Calculated properties

r2SCAN run on Ga3Ni2Mg3 (space group Cmcm) finished: ε2 at 0.5 eV excluding the intraband (Drude) term = 83, ε2 at 0.75 eV excluding the intraband (Drude) term = 64, ε2 at 1 eV excluding the intraband (Drude) term = 39, ε2 at 1.25 eV excluding the intraband (Drude) term = 28, ε2 at 1.5 eV excluding the intraband (Drude) term = 22, ε2 at 2 eV excluding the intraband (Drude) term = 14
r2SCAN run on Li2Sn5 (space group P4/mbm) finished: ε2 at 3 eV excluding the intraband (Drude) term = 3.1, ε2 at 5 eV excluding the intraband (Drude) term = 6.4
r2SCAN run on ScZr3 (space group Pmmn) finished: ε2 at 3 eV excluding the intraband (Drude) term = 15, ε2 at 5 eV excluding the intraband (Drude) term = 7.3
r2SCAN run on Ta3Au4 (space group I4/mmm) finished: ε2 at 3 eV excluding the intraband (Drude) term = 15, ε2 at 5 eV excluding the intraband (Drude) term = 16
r2SCAN run on Sr2Pd3Sn2 (space group C2/m) finished: ε2 at 0.5 eV excluding the intraband (Drude) term = 31, ε2 at 0.75 eV excluding the intraband (Drude) term = 37, ε2 at 1 eV excluding the intraband (Drude) term = 32, ε2 at 1.25 eV excluding the intraband (Drude) term = 27, ε2 at 1.5 eV excluding the intraband (Drude) term = 19, ε2 at 2 eV excluding the intraband (Drude) term = 12
r2SCAN run on TbReB4 (space group Pbam) finished: ε2 at 3 eV excluding the intraband (Drude) term = 13, ε2 at 5 eV excluding the intraband (Drude) term = 11
r2SCAN run on Ca3Zn2Al7 (space group R-3m) finished: ε2 at 3 eV excluding the intraband (Drude) term = 15, ε2 at 5 eV excluding the intraband (Drude) term = 4.1
r2SCAN run on Ga2Zn2LaCa (space group P-3m1) finished: ε2 at 0.5 eV excluding the intraband (Drude) term = 36, ε2 at 0.75 eV excluding the intraband (Drude) term = 28, ε2 at 1 eV excluding the intraband (Drude) term = 34, ε2 at 1.25 eV excluding the intraband (Drude) term = 30, ε2 at 1.5 eV excluding the intraband (Drude) term = 23, ε2 at 2 eV excluding the intraband (Drude) term = 17
r2SCAN run on Cu3GeSe4 (space group I-42m) finished: ε2 at 0.5 eV excluding the intraband (Drude) term = 18, ε2 at 0.75 eV excluding the intraband (Drude) term = 9.1, ε2 at 1 eV excluding the intraband (Drude) term = 3.7, ε2 at 1.25 eV excluding the intraband (Drude) term = 2.2, ε2 at 1.5 eV excluding the intraband (Drude) term = 3.5, ε2 at 2 eV excluding the intraband (Drude) term = 5.1
r2SCAN run on ordered ZnIn0.5Ga4.5 (space group I41/amd) finished: ε2 at 0.5 eV excluding the intraband (Drude) term = 276, ε2 at 0.75 eV excluding the intraband (Drude) term = 169, ε2 at 1 eV excluding the intraband (Drude) term = 119, ε2 at 1.25 eV excluding the intraband (Drude) term = 82, ε2 at 1.5 eV excluding the intraband (Drude) term = 59, ε2 at 2 eV excluding the intraband (Drude) term = 29
r2SCAN run on BiAu3Mg4 (space group R-3m) finished: ε2 at 0.5 eV excluding the intraband (Drude) term = 71, ε2 at 0.75 eV excluding the intraband (Drude) term = 69, ε2 at 1 eV excluding the intraband (Drude) term = 56, ε2 at 1.25 eV excluding the intraband (Drude) term = 42, ε2 at 1.5 eV excluding the intraband (Drude) term = 27, ε2 at 2 eV excluding the intraband (Drude) term = 16
r2SCAN run on MoTi (space group Cmmm) finished: ε2 at 3 eV excluding the intraband (Drude) term = 18, ε2 at 5 eV excluding the intraband (Drude) term = 15